DFT results

Task: estimate the r²SCAN+U result for monoclinic neptunium tantalum oxide (NpTaO$_5$) [C2/c].
Answer: absolute local spin moment on Np including SOC 1.58 Bohr magnetons